Computed values

Within PBE, Ag2YAuCl6 (Fm-3m) is found to have a heat of formation of -0.78 eV per atom.
Within PET-MAD-S 1.6 (machine-learned potential), HfVMoSi6 (P2) is found to have a heat of formation of -0.40 eV per atom.
Within PBE, Ni (AFM, alternating (001) planes) is found to have a magnetization M of 0.00 μ_B/atom. As measured, Ni (Fm-3m) has a saturation moment per atom of 0.6 μB (bulk value).
TaMoSe2Te2 (P3m1) (+2.4% biaxial strain in the (0001) plane) was studied in LDA, where its average DOS within approximately ±0.2 eV of the Fermi level equals 0.531 states/eV per atom.
Within PBEsol, V3Ta3C4 (P-3m1) (at 5 GPa) is found to have a lattice parameter a of 3.011 Å, a lattice parameter c of 14.65 Å, a mass density of 10.73 g/cm³, a mean nearest-neighbour (NN) spacing of 2.075 Å and a d_avg (V site to first-shell neighbours) of 2.047 Å.
GaAl (Cm) was studied in LDA (remark: doubtful: it includes the strain energy of another functional's geometry), where its heat of formation equals 0.04 eV per atom.
PtNi5 (Cmmm) (spin-paired calculation) was studied in TPSS (remark: doubtful: the average over energy may be far from the value at the Fermi level itself, and can even change the other way), where its average DOS within approximately ±0.4 eV of the Fermi level equals 2.012 states/eV per atom.
SnSiO4 (Cmmm) (at 3 GPa) was studied in LDA, where its atomic volume equals 9.7 Å³/atom.
TaSbO5 (I4mm) was studied in vdW-DF-cx (remark: doubtful: it includes the strain energy of another functional's geometry), where its heat of formation equals -1.93 eV per atom.
SrAl2HfO6 (Imm2) was studied in RPBE (remark: doubtful: it includes the strain energy of another functional's geometry), where its heat of formation equals -2.94 eV per atom.
Within PBE, Ag2La2Si3O10 (I4/mmm) is found to have a calculated E_gap of 0.96 eV.
An isolated sheet of ZrS2 (lattice parameters set to SnS2 values) was studied in PBE, where its calculated lowest direct band-gap energy E_dir equals 1.700 eV.
W3Mn3B4 (Amm2) was studied in LAK, where its average DOS within approximately ±0.2 eV of the Fermi level equals 0.294 states/eV per atom, its DOS spin polarization near EF equals 29.31 % and its maximum local spin moment equals 2.758 μ_B.
Within PBEsol, GeSiSb2O (Cc) (uniaxially strained by +2% along [001]) is found to have an E_strain of 1.174 meV/atom and a uniaxial stress (tension positive) of 0.870 GPa.
Within PBE, YSc2N3 (Immm) is found to have a lowest Γ-point phonon frequency excluding acoustic modes (imaginary reported as negative) of 119.6 cm^-1.
SnGe5Si2 (P3m1) was studied in PET-OMat-S (machine-learned potential), where its heat of formation equals 0.06 eV per atom.